First-principles data

bare Ru(0001) vs. a-HfO2 (6.7 OH/nm²), initial uptake of bis(ethylcyclopentadienyl)ruthenium after the inhibitor trimethoxy(propyl)silane (100 Pa; a full layer wherever it stays), P_prec = 10 Pa
functional: transition-state theory on r2SCAN+rVV10 (no better than guessing on published processes)
remark: this method missed its lab check on sticking probabilities; first steps on ideal surfaces, not a film's selectivity; one patch of a glass that a learned potential made; this approach missed its lab check on selectivity; uptake on Ru(0001) is rough
log10 of the Ru(0001)/HfO2 uptake rate ratio at 150 °C: 38.6